First-principles data

crystal & symmetry & case & method & least pitch of two waveguides at 2000 nm [nm] \\
\hline
Na$_2$Cu$_2$HfS$_4$ & C2/m & gap: HSE06, wavelength: 2000, height: 400 & MPB, on r²SCAN with the gap of HSE06 & 1777 \\